Q: What does DFT-PBEsol give for W2CoRu5 (I4/mmm)?
A: The elastic Debye temperature is 479.4 K.

Q: What does SevenNet-l3i5 (machine-learned potential) give for BaMnNiSbAs (C2221)?
A: The elastic Debye temperature is 191.7 K.

Q: What does DFT-PBEsol give for orthorhombic Ba4Se3Te (Pmmm, orthorhombic)?
A: The elastic Debye temperature is 202.4 K.

Task: estimate the GFN1-xTB (tight binding) result for orthorhombic Al2As3Ga2Sb (Fmm2, orthorhombic).
Answer: elastic Debye temperature 254.8 K

Q: What does DFT-r2SCAN give for orthorhombic AlAsO4 (Cmmm, orthorhombic)?
A: The elastic Debye temperature is 893.2 K.

Q: What does DFT-PBEsol give for monoclinic PtV5 (C2/m, monoclinic)?
A: The elastic Debye temperature is 422.7 K.

Q: What does DFT-PBEsol give for monoclinic Au4CuSn (C2/m, monoclinic)?
A: The elastic Debye temperature is 150.7 K.

Q: What does DFT-PBEsol give for rhombohedral GeSSc2 (R-3m, rhombohedral)?
A: The elastic Debye temperature is 389.5 K.

Task: estimate the DFT-PBEsol result for Ru2Ni (I4/mmm).
Answer: elastic Debye temperature 524.9 K

Task: estimate the DFT-r2SCAN result for CrVO4-type O4PTl.
Answer: elastic Debye temperature 340.3 K

Q: What does PBEsol+D3(BJ) give for orthorhombic Na2PRb (Pmmn, orthorhombic)?
A: The elastic Debye temperature is 210.6 K.

Task: estimate the DFT-PBEsol result for InGe2Sb (I-42d).
Answer: elastic Debye temperature 234.8 K

Task: estimate the DFT-PBEsol result for orthorhombic AgAuNb (Cmme, orthorhombic).
Answer: elastic Debye temperature 181.0 K

Task: estimate the DFT-PBEsol result for orthorhombic CaCu2O3 (Cmmm, orthorhombic).
Answer: elastic Debye temperature 454.7 K

Task: estimate the DFT-PBEsol result for monoclinic Cu2Ga2SeTe3 (C2, monoclinic).
Answer: elastic Debye temperature 243.2 K

Q: What does DFT-HSE06 give for orthorhombic In2Rh (Cmc21, orthorhombic)?
A: The elastic Debye temperature is 243.6 K.